Sn4GeTe4Se (space group R3m) by r2SCAN + SOC -> spin splitting of the valence band 200 meV, α (VB spin splitting) 2.1 eV Å, energy separation of the spin-split conduction bands 130 meV, SOC-induced spin-splitting parameter α (conduction band) 3.3 eV Å
GaCa3As3 (space group P63/m) by r2SCAN + SOC -> spin splitting of the valence band 0.00 meV, α (VB spin splitting) 0.00 eV Å, energy separation of the spin-split conduction bands 0.00 meV, SOC-induced spin-splitting parameter α (conduction band) 0.00 eV Å
CdNbO3F (space group P21/m) by r2SCAN + SOC -> spin splitting of the valence band 0.00 meV, α (VB spin splitting) 0.00 eV Å, energy separation of the spin-split conduction bands 0.00 meV, SOC-induced spin-splitting parameter α (conduction band) 0.00 eV Å
InCa6N5 (space group P63/mcm) by r2SCAN + SOC -> spin splitting of the valence band 0.00 meV, α (VB spin splitting) 0.00 eV Å, energy separation of the spin-split conduction bands 0.00 meV, SOC-induced spin-splitting parameter α (conduction band) 0.00 eV Å
LaSr2SbO6 (space group R-3) by r2SCAN + SOC -> spin splitting of the valence band 0.00 meV, α (VB spin splitting) 0.00 eV Å, energy separation of the spin-split conduction bands 0.00 meV, SOC-induced spin-splitting parameter α (conduction band) 0.00 eV Å
BiBS3O12 (space group C2/c) by r2SCAN + SOC -> spin splitting of the valence band 0.00 meV, α (VB spin splitting) 0.00 eV Å, energy separation of the spin-split conduction bands 0.00 meV, SOC-induced spin-splitting parameter α (conduction band) 0.00 eV Å
CsNaLaF5 (space group C2/c) by r2SCAN + SOC -> spin splitting of the valence band 0.00 meV, α (VB spin splitting) 0.00 eV Å, energy separation of the spin-split conduction bands 0.00 meV, SOC-induced spin-splitting parameter α (conduction band) 0.00 eV Å
SnAg2CaSe4 (space group I222) by r2SCAN + SOC -> spin splitting of the valence band 0.00 meV, α (VB spin splitting) 0.15 eV Å, energy separation of the spin-split conduction bands 0.00 meV
Ca2Ba3Si2N6 (space group C2/c) by r2SCAN + SOC -> spin splitting of the valence band 0.00 meV, α (VB spin splitting) 0.00 eV Å, energy separation of the spin-split conduction bands 0.00 meV, SOC-induced spin-splitting parameter α (conduction band) 0.00 eV Å
C6H4AgN3O3 (space group P-1) by r2SCAN + SOC -> spin splitting of the valence band 0.00 meV, α (VB spin splitting) 0.00 eV Å, energy separation of the spin-split conduction bands 0.00 meV, SOC-induced spin-splitting parameter α (conduction band) 0.00 eV Å
GaCdCsBr4 (space group P21/m) by r2SCAN + SOC -> spin splitting of the valence band 0.00 meV, α (VB spin splitting) 0.00 eV Å, energy separation of the spin-split conduction bands 0.00 meV, SOC-induced spin-splitting parameter α (conduction band) 0.00 eV Å
In2LiS3Br (space group R-3m) by r2SCAN + SOC -> spin splitting of the valence band 0.00 meV, α (VB spin splitting) 0.00 eV Å, energy separation of the spin-split conduction bands 0.00 meV, SOC-induced spin-splitting parameter α (conduction band) 0.00 eV Å
ZrGeTe4 (space group Cmc21) by r2SCAN + SOC -> spin splitting of the valence band 15 meV, α (VB spin splitting) 0.37 eV Å, energy separation of the spin-split conduction bands 3 meV
NaBiSnS3 (space group P21/m) by r2SCAN + SOC -> spin splitting of the valence band 0.00 meV, α (VB spin splitting) 0.00 eV Å, energy separation of the spin-split conduction bands 0.00 meV, SOC-induced spin-splitting parameter α (conduction band) 0.00 eV Å
C13H17BrO5S (space group P21) by r2SCAN + SOC -> spin splitting of the valence band 0.00 meV, energy separation of the spin-split conduction bands 0.00 meV
ZnHg2BaF8 (space group P2/m) by r2SCAN + SOC -> spin splitting of the valence band 0.00 meV, α (VB spin splitting) 0.00 eV Å, energy separation of the spin-split conduction bands 0.00 meV, SOC-induced spin-splitting parameter α (conduction band) 0.00 eV Å
AgBeF3 (space group C2/c) by r2SCAN + SOC -> spin splitting of the valence band 0.00 meV, α (VB spin splitting) 0.00 eV Å, energy separation of the spin-split conduction bands 0.00 meV, SOC-induced spin-splitting parameter α (conduction band) 0.00 eV Å
ThK3Cl7 (space group Cm) by r2SCAN + SOC -> spin splitting of the valence band 0.00 meV, energy separation of the spin-split conduction bands 6 meV
C10H12N2O5S (space group P21) by r2SCAN + SOC -> spin splitting of the valence band 0.00 meV, energy separation of the spin-split conduction bands 0.00 meV
Rb2H2Cl3F (space group Fmm2) by r2SCAN + SOC -> spin splitting of the valence band 0.00 meV, energy separation of the spin-split conduction bands 0.00 meV
CuGeF5 (space group Immm) by r2SCAN + SOC -> spin splitting of the valence band 0.00 meV, α (VB spin splitting) 0.00 eV Å, energy separation of the spin-split conduction bands 0.00 meV, SOC-induced spin-splitting parameter α (conduction band) 0.00 eV Å
Cu15Ta3Nb2S20 (space group P-42m) by r2SCAN + SOC -> spin splitting of the valence band 0.00 meV, energy separation of the spin-split conduction bands 0.00 meV, SOC-induced spin-splitting parameter α (conduction band) 0.07 eV Å
CoAgS2 (space group R3m) by r2SCAN + SOC -> spin splitting of the valence band 0.00 meV, α (VB spin splitting) 0.06 eV Å, energy separation of the spin-split conduction bands 4 meV
CdK3Cl5 (space group I4/mcm) by r2SCAN + SOC -> spin splitting of the valence band 0.00 meV, α (VB spin splitting) 0.00 eV Å, energy separation of the spin-split conduction bands 0.00 meV, SOC-induced spin-splitting parameter α (conduction band) 0.00 eV Å
C20H24 (space group R-3) by r2SCAN + SOC -> spin splitting of the valence band 0.00 meV, α (VB spin splitting) 0.00 eV Å, energy separation of the spin-split conduction bands 0.00 meV, SOC-induced spin-splitting parameter α (conduction band) 0.00 eV Å
BiCa2KCl8 (space group P2/m) by r2SCAN + SOC -> spin splitting of the valence band 0.00 meV, α (VB spin splitting) 0.00 eV Å, energy separation of the spin-split conduction bands 0.00 meV, SOC-induced spin-splitting parameter α (conduction band) 0.00 eV Å
elpasolite ScLiK2F6 by r2SCAN + SOC -> spin splitting of the valence band 0.00 meV, α (VB spin splitting) 0.00 eV Å, conduction-band spin-orbit splitting ΔSO 0.024 eV, energy separation of the spin-split conduction bands 0.00 meV, SOC-induced spin-splitting parameter α (conduction band) 0.00 eV Å
NaAu(CN3S2)2·3H2O (space group P-1) by r2SCAN + SOC -> spin splitting of the valence band 0.00 meV, α (VB spin splitting) 0.00 eV Å, energy separation of the spin-split conduction bands 0.00 meV, SOC-induced spin-splitting parameter α (conduction band) 0.00 eV Å
SrLiC3O3N3 (space group C2/c) by r2SCAN + SOC -> spin splitting of the valence band 0.00 meV, α (VB spin splitting) 0.00 eV Å, energy separation of the spin-split conduction bands 0.00 meV, SOC-induced spin-splitting parameter α (conduction band) 0.00 eV Å
HfGaInF6 (space group C2) by r2SCAN + SOC -> spin splitting of the valence band 0.00 meV, energy separation of the spin-split conduction bands 56 meV
YRaF5 (space group C2/c) by r2SCAN + SOC -> spin splitting of the valence band 0.00 meV, α (VB spin splitting) 0.00 eV Å, energy separation of the spin-split conduction bands 0.00 meV, SOC-induced spin-splitting parameter α (conduction band) 0.00 eV Å
MgCoGaO4 (space group P4122) by r2SCAN + SOC -> spin splitting of the valence band 6 meV, energy separation of the spin-split conduction bands 0.00 meV